## intermetallic TiNiCuAl(110) surface [F-43m], t_film = 6.2 Å
HSE06 results
work function Φ: 4.30 eV

## D019 SnTi3(10-10) surface, t_film = 5.1 Å
GGA-PBEsol results
work function Φ: 4.43 eV

## intermetallic MnAu8Cu2, film, in (110) orientation,, film thickness ~8 Å, plane indexed on the ordered lattice, Ag replacing the outermost Au atoms
r²SCAN results
work function Φ: 4.47 eV

## intermetallic Sc2AgGa2(010) surface [C2/m], t_film = 6.3 Å
LDA results
work function Φ: 4.25 eV

## NbNi2Te2Se [P21/m], sheet, 2 layers
HSE03+SOC results
work function Φ: 4.92 eV

## PuOBr(100) surface [P4/nmm], t_film = 10.1 Å
optPBE-vdW results
remark: doubtful
work function Φ: 3.64 eV

## BaVN3 [Cmcm], (100) surface, 8.5 Å film
r²SCAN results
remark: doubtful: the cells may differ in a second way, such as a distortion that only some of them made, so their differences needn't come from the stated change
work function Φ: 3.71 eV

## intermetallic CoNi2Sn4(110) surface [C2/m], t_film = 7.6 Å
HSE03 results
work function Φ: 4.51 eV

## intermetallic Nb5Ru3(110) surface [P4/mmm], t_film = 9.0 Å
WC results
work function Φ: 3.91 eV

## SrZnGa2 [Cmcm], (001) surface, 10.1 Å film
r²SCAN+D3(BJ) results
work function Φ: 4.06 eV

## intermetallic Ta3Nb3Pt2(10-10) surface [R32], t_film = 10.5 Å
HSE06 results
work function Φ: 4.02 eV

## CrTi2Te4, (110) film, about 7 Å thick (on the ordered crystal's own axes)
GGA-PBEsol results
work function Φ: 4.70 eV